DFT results

reaction Ru(cymene)(chd)* → Ru(cymene)* + chd* on Ru(0001) precovered with 3.8 NH per nm², 1.59 nm² cell, chd: 1,3-cyclohexadiene, cymene: p-cymene by harmonic transition-state theory on RPBE//rev-vdW-DF2 (remark: the path may rise further; only an estimate, as no saddle converged; may be too fast, as any rise to the separated fragments isn't counted; the reactant is unbound in this method, so this means little) -> log10 of the forward rate coefficient in s⁻¹ at 200 °C -9.2, log10 of the forward rate coefficient in s⁻¹ at 300 °C -5.4, log10 of the forward rate coefficient in s⁻¹ at 400 °C -2.7
In-Zn-O in the amorphous phase (In:Zn at. ratio 1:2), O atom (bonded to 2 In and 2 Zn; 2.95 Å from the defect) at an O vacancy with two H 4.3 Å away (charge 0; as two H on metals; the missing O was bonded to 4 In; the metals nearest to the vacant site are In at 2.2 Å, In at 2.7 Å, In at 2.7 Å, In at 2.9 Å and Zn at 3.0 Å) by LAK on r2SCAN geometries (remark: such values missed their lab check; a learned potential made the glass; includes a lasting rearrangement of the glass; the sign means little, as η is near 1) -> ¹⁷O NMR quadrupolar coupling parameter C_Q -2.34 MHz
the transition state in the aqueous oxidation of the Si-H bond of SiH2(SiH3)-H (a cluster model of silicon) by peracetic acid, 3 further explicit waters, etchant at 1 mol/L, one-step oxidation; at this point: Si-O forms, H-O forms, Si-H breaks, O-O breaks and H transfer by ωB97M-V/SMD//B3LYP-D4 -> Wiberg bond index of the Si–H bond to the leaving group 0.65, intrinsic atomic orbital (IAO) charge on the Si center 0.61 e, IAO atomic charge on the departing H atom -0.11 e, WBI(Si–O, forming) 0.44
amorphous In-Zn oxide (In:Zn = 2:1), O atom (bonded to 3 In and 1 Zn; 3.27 Å from the defect) at interstitial H (charge -1; as H on metal; nearest metals Zn at 1.6 Å, Zn at 2.2 Å, Zn at 2.7 Å, In at 2.8 Å and Zn at 3.0 Å) by r2SCAN meta-GGA (remark: such values missed their lab check; a learned potential made the glass; usually not the lowest form at this charge; includes a lasting rearrangement of the glass; the sign means little, as η is near 1) -> ¹⁷O NMR quadrupolar coupling parameter C_Q -1.98 MHz, asymmetry η_Q of the quadrupole coupling tensor 0.94
amorphous In-Ga-Zn oxide (In:Ga:Zn = 1:1:4), O atom (neighbours Zn at 1.93 Å (which has 4 O), Zn at 1.99 Å (4 O), Zn at 2.00 Å (4 O), Zn at 2.05 Å (4 O)), defect-free, quenched sample 6, 1 eV broadening, energy scale calibrated to ZnO's measured peak by LAK with a full core hole on r2SCAN geometries (remark: not checked against measurements; a learned potential made the glass) -> O K-edge absorption intensity at the top of peak 1 of 2 (as a cross section) 1.23 Mb, O K-edge XAS intensity at the top of peak 2 of 2 (as a cross section) 0.39 Mb
alpha-alumina (R-3c), Mo_Al defect, charge -1, spin 1, about C3 symmetry, nucleus: Al with 6 O at 1.88 to 2.00 Å, 2.53 Å from the atom with the most spin by HSE06 hybrid DFT (remark: the isotropic part lacks core polarization) -> ²⁷Al isotropic hyperfine coupling constant -10.4 MHz, axial part b of the aluminum-27 hyperfine interaction (A∥ = A_iso + 2b) 0.37 MHz
step Mo((CH3)3CN)2(N(CH3)2)2* ⟶ Mo((CH3)3CN)2(N(CH3)2)* + N(CH3)2* over Mo(110) bearing 9.1 × 10¹⁴ CO cm⁻², periodic surface cell of 1.75 square nanometres by rev-vdW-DF2 (remark: this method missed its lab check on clean surfaces' barriers; any barrier to entering the layer is left out) -> E_a,app (from the gas-phase reactant) -1.21 eV
gas-phase reaction MoO2(acac)2 + cyclo[NHSiH2NHSiH2] → MoO2(NHSiH2NHSiH2OC(CH3)(CHC(O)(CH3)))(acac), second reactant: a molecular model of a silazane ring of two Si; surface modeled: silicon nitride; acac: acetylacetonate by ωB97X-D3(BJ) -> molybdenum–oxygen distance across the broken bond in the product 2.68 Å, Mayer bond order between the formerly bonded Mo and O atoms in the product 0.10, r(Mo–N) for the bond formed in the product 1.96 Å, Mayer bond order of the new Mo-N bond in the product 0.95, r(Si–O) for the bond formed in the product 1.70 Å, Mayer bond order of the new Si-O bond in the product 0.93
dimerized Si(100) (2×1) with a single Br chemisorbed on every dimer atom, one impact of a neutral 35 eV Ar atom, normal incidence, aimed 0.1 Å from the highest atom (Br), path passing 0.10 Å from Br 2.1 Å above the top and 0.70 Å from Si at the top, slab at 0 K by r2SCAN molecular dynamics (remark: one trajectory, not a mean) -> final kinetic energy E_k of the atoms left behind after a 698 fs simulation 7.57 eV, potential energy change at the end of the simulation (698 fs) 10.45 eV, accumulated damping loss E_damp to the surrounding solid at the last time step (t = 698 fs) 11.22 eV
hexagonal molybdenum monocarbide (MoC) (P-6m2), Os in solid solution, element-rich limits at μ_i = μ_i(pure element) or where a vacancy formation energy reaches zero, other compounds neglected by optB86b-vdW on r2SCAN geometries (remark: the same calculation in r2SCAN missed its lab check) -> Mo-rich equilibrium activation enthalpy of diffusion via V_Mo, with its most stable site as the zero of energy 9.24 eV, Q (V_Mo mechanism, equilibrium, C-rich, from the most stable site) 8.79 eV
cubic ZnS (F-43m) with Br on 1.56% of the S sites (4.0×10²⁰ cm⁻³), periodic array of neutral dopants, at the undoped r2SCAN lattice, no spin-orbit coupling by r2SCAN meta-GGA (remark: not checked against measurements) -> band velocity renormalization v/v_undoped at the Fermi surface (corrected for Brillouin-zone folding) 0.99, retained spectral weight (unfolded band, Fermi surface) 98 %, proportion of the band's wavefunction weight on Br sites at E = E_F 1.0 %, replaced-atom character of the undoped band at the Fermi surface 0.9 %
monoclinic gallium oxide, H_i–Zn_Ga center, Ga site type: 4 × O at mean 1.84 Å, spin polarization 1 μB at q = +1 and 0 μB at q = 0 by DD-r2SCAN (remark: such values missed their lab check) -> E_rel (q = +1, from the q = 0 geometry) 1.19 eV, S (q = +1, from the q = 0 geometry) 31, effective phonon frequency ħΩ for charge state +1 in the +1/0 configuration coordinate diagram 32 meV, E_rel (q = 0, from the q = +1 geometry) 1.44 eV, S (q = 0, from the q = +1 geometry) 34, effective phonon frequency ħΩ for charge state 0 in the +1/0 configuration coordinate diagram 38 meV